First-principles data

LDA run on Hf2S4Te2V in C2/m, No. 12, freestanding sheet, 2 layers finished: spin polarisation near the Fermi level = 75.48 %, largest on-site spin moment = 1.339 μ_B
PBEsol run on BiInNi2O6 in R3, neutral O vacancy (next to 2 Ni), 40-atom cell, from the pure elements (remark: doubtful: the cell isn't fully relaxed) finished: formation energy = 1.62 eV
PBEsol run on MoO4Zr in I41/amd, No. 141, hafnium dopant on a zirconium site (HfZr), 1 in 4 finished: total spin moment m_s of the cell = 8 μ_B, largest on-site spin moment = 1.377 μ_B
r2SCAN run on MgCd2Te3 in Cc, Pb substituting for Cd (site 2 of 2), 1 in 12 finished: lattice parameter a = 8.039 angstrom, lattice parameter b = 13.90 angstrom, lattice parameter c = 8.053 angstrom, mean distance between the dopant and its 4 nearest neighbours = 3.107 angstrom, relative change in mean atomic volume = 1.804 %
r2SCAN run on AgAs2LiRa in I-4m2, No. 119 finished: N(E) within ~0.2 eV of E_F = 0.116 states/eV per atom
BEEF-vdW run on PdSn4 in Ccce, No. 68 finished: N(E) within ~0.4 eV of E_F = 0.427 states/eV per atom
r2SCAN run on ordered PtGe0.5Si0.5 in Pmc21, No. 26, neutral platinum vacancy defect (VPt) (site 2 of 4), 32-atom cell, from the pure elements finished: formation energy = 1.42 eV
r2SCAN+rVV10 run on LN-type O3TiZn, copper dopant on a zinc site (CuZn), 1 in 8 finished: total spin moment m_s of the cell = 1 μ_B, largest on-site spin moment = 0.681 μ_B
PBEsol run on Pt3PdNi4 in P4mm, (110) surface, 5.7 Å film finished: spin polarisation near the Fermi level = -49.87 %, largest on-site spin moment = 0.875 μ_B
PBEsol run on SSeSn, antimony dopant on a sulfur site (SbS) in a sheet, 1 in 12 finished: total spin moment m_s of the cell = 1 μ_B, largest on-site spin moment = 0.237 μ_B
r2SCAN run on Hf2Se10VZr2 in C2/m, No. 12, freestanding sheet, 2 layers finished: magnetization M = 0.07 Bohr magnetons per atom
PBEsol run on UCuBi2 in P4/nmm (remark: not the ground state) finished: volume per atom = 23.3 A^3/atom
PBEsol run on Br4Cl2Rb2Ti in I4/mmm, No. 139 finished: ΔE_f = -1.73 eV per atom
PBEsol run on C15 Co2Ti in Fd-3m, No. 227, iron dopant on a cobalt site (FeCo), 1 in 16 finished: N(E) within ~0.4 eV of E_F = 1.386 states/eV per atom, spin polarisation near the Fermi level = -3.11 %, largest on-site spin moment = 0.896 μ_B
r2SCAN+SOC run on Sn9SrY2 in P4/mmm, No. 123 finished: N(E) within ~0.4 eV of E_F = 0.452 states/eV per atom
r2SCAN+rVV10 run on FeLaSi3 in I4mm, No. 107, (100) face, 4.1 Å film finished: WF = 3.74 eV
HSE03 run on Ca2Nb3O8 in C2/m, No. 12 finished: N(E) within ~0.4 eV of E_F = 0.205 states/eV per atom
PBEsol run on C4Ti2VW in R-3m, No. 166, iron dopant on a tungsten site (Fe_W), 1 in 4 finished: N(E) within ~0.4 eV of E_F = 0.379 states/eV per atom
LDA run on GeSeTe in P21/m, No. 11 (remark: doubtful: it includes the strain energy of another functional's geometry) finished: ΔE_f = -0.09 eV per atom
r2SCAN run on MgYNi2Ga2 in P-3m1, (10-10) surface, 14.4 Å film finished: WF = 4.43 eV
mBEEF run on NaO6SrTa2 in Cmmm, No. 65 finished: N(E) within ~0.4 eV of E_F = 0.175 states/eV per atom
PBEsol run on LiNbO3-type MgO3Ti, vanadium dopant on a titanium site, 1 in 8 finished: total spin moment m_s of the cell = 1 μ_B, largest on-site spin moment = 0.874 μ_B
r2SCAN+SOC run on As5Ga2In6Sb3 in Pm, No. 6, tellurium dopant on an antimony site (TeSb) (next to 1 Ga and 3 In), 1 in 6 finished: calculated energy separation between the highest filled and lowest empty states = 0.000 eV
PBEsol run on Ni4PdTi in F-43m, No. 216, neutral titanium antisite on the palladium site (TiPd), 24-atom cell finished: N(E) within ~0.4 eV of E_F = 0.957 states/eV per atom
optB88-vdW run on Ir2LaSbSn in Cmme, No. 67, gallium dopant on a tin site (GaSn), 1 in 6 (remark: doubtful: it includes the strain energy of another functional's geometry) finished: energy of substitution = -0.58 eV
r2SCAN+D3(BJ)-ATM run on YWN2 in Pnma, (001) surface, 5.2 Å film (remark: doubtful: it includes the strain energy of another functional's geometry) finished: surface energy σ = 2.85 J/m²
r2SCAN run on Zr5Ge4 in P63/mcm, neutral Ge vacancy (8-fold site), 36-atom cell finished: N(E) within ~0.4 eV of E_F = 0.503 states/eV per atom
r2SCAN run on Al6CuRu3 in Amm2, No. 38, (010) face, 6.5 Å film finished: N(E) within ~0.2 eV of E_F = 0.410 states/eV per atom
OFR2 run on CaSb2 in Fddd, No. 70, bismuth dopant on an antimony site (BiSb) (next to 4 Ca and 8 Sb), 1 in 16 (remark: doubtful) finished: N(E) within ~0.4 eV of E_F = 0.307 states/eV per atom
HSE06 run on In3Rh7 in C2/m, No. 12 finished: calculated band gap = 0.00 eV
r2SCAN+D3(BJ) run on S8TaV2W in P-6m2, No. 187, neutral sulfur antisite on the vanadium site (S_V), 36-atom cell finished: N(E) within ~0.4 eV of E_F = 0.276 states/eV per atom, spin polarisation near the Fermi level = -5.57 %, total spin moment m_s of the cell = 6.327 μ_B, largest on-site spin moment = 0.976 μ_B
r2SCAN+D3(BJ)-ATM run on Au2ORb4 in P-1, No. 2 finished: calculated largest spacing between adjacent energy levels near the Fermi level = 0.812 eV, calculated energy separation between the highest filled and lowest empty states = 0.812 eV